Simulation summary

When Si2(CN2)N2 in Aea2 is calculated with HSE06, the calculated VBM–CBM gap is 5.78 eV. We ran r²SCAN+rVV10 on Cu2Zr3O in No. 213 (remark: the magnetic order is undecided) and found that its total magnetic moment per atom is 0.07 μ_B/atom. When SnHgNa2S4 in No. 82 is calculated with HSE06, the total magnetic moment per atom is 0.00 μ_B/atom. We ran r2SCAN on Y6Ir2O in C2/m and found that its cell volume per atom is 23.7 Å³ per atom. When TlPbSe2 in Pmmn is calculated with vdW-DF3-opt2, the density is 8.33 g/cm³, the E_hull (compound itself excluded from the hull) is 23 meV per atom and the DOS(E_F) is 0.48 per eV per atom. We ran a calculation of effective masses (r²SCAN on HSE06's structure, without spin-orbit coupling) on Nb4Ca3O12F2 in No. 166 (remark: or more) and found that its m_h* along the heaviest direction is 50 m0. When Ti2Si2O7 in No. 12 is calculated with HSE06, on the structure from r²SCAN+rVV10, the clamped-ion dielectric permittivity ε(∞) is 3.40. We ran r2SCAN on Cu4LaCa in No. 44 and found that its formation enthalpy is -0.14 eV/atom. We ran r2SCAN on a (11-21) slab of BeCu4Nd in No. 187 and found that its γ_surf is 1.41 J/m². When Hf2ON in No. 164 is calculated with optB86b-vdW, the cell volume per atom is 11.7 Å³ per atom. We ran r2SCAN on a (131) slab of AlCr4B6 MAB phase and found that its γ_surf is 2.32 J/m². When a (001) slab of La2Te in No. 139 is calculated with PBEsol, the E_vac − E_F is 2.29 eV. We ran Boltzmann equation in r²SCAN, with Ca's mass set to 137.3 on CaNb2O4 in Pbcm (temperature: 300, mass of: Ca, mass: 137.3) and found that its coherence fraction κ_C/(κ_P + κ_C) at room temperature from r2SCAN BTE calculations with one element's mass modified is 1.16 %, its 4-phonon to total scattering rate ratio τ_4ph⁻¹/τ_tot⁻¹ for heat-carrying modes with one element's mass rescaled (phonon BTE, r2SCAN, 300 K) is 2.9 %, its phonon mean free path at 50% cumulative lattice thermal conductivity at room temperature (BTE, r2SCAN, one element's mass changed) is 36.3 nm, its r2SCAN phonon thermal conductivity in the a direction at room temperature from Boltzmann transport theory with one element's mass artificially altered is 30.25 W/(m·K), its κ_l,b (300 K, BTE, r2SCAN, mass substitution on one element) is 8.03 W/(m·K) and its lattice thermal conductivity along the c axis at room temperature (BTE, r2SCAN, one element's mass modified) is 28.76 W/(m·K). We ran r²SCAN+U on fresnoite (TiBa2Si2O8) and found that its total (electronic + ionic) dielectric constant is 13.6. In the lab, TiBa2Si2O8 (P4bm) shows a static permittivity of 11 (fresnoite, tetragonal, single crystal, along c, constant stress). We ran Eliashberg theory (on r²SCAN's linear response, with PBEsol's spin-orbit correction) on Hf2Au in I4/mmm and found that its linear specific heat coefficient γ_el (r2SCAN, incl. any SOC correction) is 2.50 mJ/(mol K²), its anisotropic Migdal–Eliashberg critical temperature T_c (r²SCAN, SOC-corrected where applicable) is 0.0 K, its electron-phonon mass enhancement parameter λ at the r2SCAN level, after any spin-orbit coupling correction is 0.29, its r2SCAN-based isotropic Migdal–Eliashberg critical temperature corrected for spin-orbit interaction where applicable is 0.0 K, its λ⟨ω²⟩ is 24.1 meV² and its logarithmic moment ω_log of the Eliashberg spectral function at the r2SCAN level, after any spin-orbit correction is 7.0 meV. When Hf3InC in Pm-3m is calculated with r2SCAN, the total magnetic moment per atom is 0.00 μ_B/atom. When SnGe4Te4Se in No. 160 is calculated with Boltzmann equation in r²SCAN+rVV10, the Wigner coherence term as a fraction of the total lattice thermal conductivity at room temperature (r2SCAN, Boltzmann transport) is 10.48 %, the anisotropy factor κ_lat(max)/κ_lat(min) at room temperature from the BTE with the r2SCAN meta-GGA is 1.95, the lattice contribution to the thermal conductivity along the least conducting axis at room temperature, calculated by solving the BTE with the r²SCAN functional is 1.51 W/(m·K), the mean fractional phonon linewidth at room temperature from r²SCAN Boltzmann transport calculations is 1.81 % and the average lattice thermal conductivity at room temperature from the Boltzmann transport equation with r2SCAN is 2.47 W/(m·K). When barium metasilicate in No. 19 is calculated with AMSET (on r²SCAN's bands), the electron mobility in the photodiode is 14.9 cm2/V·s and the photodiode hole mobility μ_h is 0.4 cm2/V·s. We ran r2SCAN on Cu6BaAs4 in No. 139 and found that its total magnetic moment per atom is 0.00 μ_B/atom. We ran HSE06 on magnesium zirconate in No. 148 and found that its cell volume per atom is 11.6 Å³ per atom. We ran r2SCAN on Ni6Gd3Si2 in No. 229 and found that its formation enthalpy is -0.58 eV/atom. We ran r²SCAN+rVV10, from the Fermi surface on Bi2K in No. 227 and found that its average unscreened plasma frequency is 6.82 eV. We ran r2SCAN on GaCdON in No. 29 and found that its formation enthalpy is -0.93 eV/atom. When SnZn2SiAs4 in No. 82 is calculated with r²SCANh, of the electrons alone, at long wavelengths, the birefringence is 0.017 and the refraction index is 3.319. When AgZn2GaSe4 in I-42m is calculated with self-consistent phonons (a learned potential corrected by r²SCAN, on DFT's structure as the potential relaxed it when warm), the SCPH stabilisation temperature with a machine-learned force field corrected to the r2SCAN level is 0.0 K, the anharmonicity measure σ^A at room temperature without zero-point motion (SCPH, r2SCAN-corrected potential) is 0.26, the static ω of the softest cell-doubling phonon (T = 300 K, SCPH, r²SCAN-corrected ML potential) is 38 cm⁻¹, the static frequency of the lowest Γ-point optical phonon at room temperature from SCPH with an r2SCAN-corrected potential is 44 cm⁻¹, the lowest optical phonon frequency at q = 0 in the static limit, if the mode is polar, at room temperature from SCPH with a machine-learned potential corrected to r2SCAN is 44 cm⁻¹ and the SCPH lowest static phonon frequency of the superlattice at room temperature with an interatomic potential corrected to the r2SCAN level is 30 cm⁻¹. We ran HSE06 on Li2HgO2 in I4/mmm and found that its calculated smallest valence-to-conduction band separation at the same k-point is 2.34 eV, its calculated band gap in the presence of spin-orbit coupling is 2.25 eV, its density is 7.01 g/cm³ and its E_hull (compound itself excluded from the hull) is 163 meV per atom. When Cu5O2(AsO4)2 in P-1 (temperature: 300) is calculated with r²SCAN+U (remark: without scattering by spins), the maximum directional κ_L at room temperature from the r2SCAN+U phonon Boltzmann transport equation is 2.89 W/(m·K), the directionally averaged isotopically pure lattice thermal conductivity κ_lat at room temperature from the Boltzmann transport equation with r²SCAN+U is 1.93 W/(m·K), the lattice thermal conductivity along the a axis at room temperature from the Boltzmann transport equation with r2SCAN+U is 1.40 W/(m·K), the b-axis lattice thermal conductivity κ_l at room temperature from Boltzmann transport theory at the r²SCAN+U level is 2.25 W/(m·K) and the c-axis lattice thermal conductivity at room temperature from the Boltzmann transport equation with r2SCAN+U is 1.68 W/(m·K). When In2CuAsS2 in No. 119 is calculated with r²SCAN+rVV10, the cell volume per atom is 23.2 Å³ per atom. When Sn2Mg2As3P in No. 5 is calculated with full matrix elements in PBEsol, on HSE06's bands, the hole mobility calculated with full matrix elements is 210 cm2/V·s. When GaCoMn2 in No. 44 is calculated with r²SCAN+DMFT at 600 K with a fixed double counting, the relative resistivity variation (assumed scattering rate 1/τ → 0.1/τ) is 2 %, the S²σ (paramagnetic, DMFT, T = 600 K) is 0.1 μW/(cm K²) and the electronic contribution to the thermal conductivity of the paramagnetic phase at 600 K (DMFT) is 8.1 W/(m·K). We ran HSE06 on RhAgS2 in No. 160 and found that its hole Fermi surface complexity factor (HSE06) is 4.3, its hole mass m_h along the lowest-mass direction with the HSE06 hybrid functional is 0.82 m0, its m_h* in the heaviest direction (HSE06) is 0.95 m0, its smallest HSE06-calculated vertical energy distance from the hole band to the next band near the VB edge is 0.18 eV, its assured hole complexity factor calculated with the HSE06 hybrid functional is 4.3 and its assured m*_DOS,h (HSE06) is 2.15 m0. When CoNdSi in No. 129 is calculated with r2SCAN, the formation enthalpy is -0.65 eV/atom.